Calculated properties

Task: estimate the r2SCANh result for Ra4TiO6 (I4/mmm).
Answer: computed minimum direct energy gap 2.97 eV, density ρ 8.41 g/cm³ and E_compound − E_competing phases 49 meV/atom

Q: What does r2SCAN give for Ti2GeSi3 (C2)?
A: The density ρ is 4.85 g/cm³, the E_compound − E_competing phases is 67 meV/atom, the cohesive energy is 5.01 eV/atom and the electronic DOS g(E_F) is 0.36 per eV per atom.

Task: estimate the r2SCAN+rVV10 result for SrCu2O2 (100) (I4_1/amd) (against: GaAs).
Answer: depth of the valence band maximum below the vacuum level in semilocal DFT 3.81 eV and χ (semilocal DFT) 1.77 eV

Q: What does r2SCAN+rVV10, against HSE06's band edges give for Li on Be's site in ZnBe3Se4 (Pmn21)?
A: The acceptor charge transition level referenced to the VBM is 0.46 eV and the distance of the deepest charge transition level from the closer band edge is 0.46 eV.

Q: What does HSE06 give for B4As3P (Pmc2_1)?
A: The computed minimum direct energy gap is 1.94 eV and the computed band-gap energy (incl. SOC) is 1.80 eV.

Q: What does r2SCAN, with faces that a learned potential relaxed and DFT didn't give for Ca8Sn (I4/mmm) (face: (0 0 1))?
A: The E_f (5 nm NP, from slabs relaxed by MLIP, not DFT) is -0.020 eV/atom.

Task: estimate the r2SCAN result for the (10-14) surface of ScZrC2 (R-3m) (slab: large).
Answer: DFT-r2SCAN adsorption energy of atomic fluorine -0.46 eV

Task: estimate the r2SCAN+rVV10 result for HgGaS2Cl (Cmc2_1).
Answer: V/N 23.8 Å³ per atom